DFT results

With harmonic transition-state theory on optB88-vdW//rev-vdW-DF2, we obtain for the reaction SiCl2I2* → SiCl2I* + I* on Mo/Si-terminated tetragonal MoSi2(110) (remark: the same calculation in rev-vdW-DF2 missed its lab check on barriers; the barrier may be too low, as DFT didn't follow the whole path) a 200 °C forward rate constant, log10(k/s⁻¹) of 9.5, a 300 °C forward rate constant, log10(k/s⁻¹) of 10.0, a 400 °C forward rate constant, log10(k/s⁻¹) of 10.4, a 300 °C reverse rate constant per site at unit coverages, log10(k/s⁻¹) of 4.7 and a log10 of the reactive sticking coefficient at 300 °C of 0.0.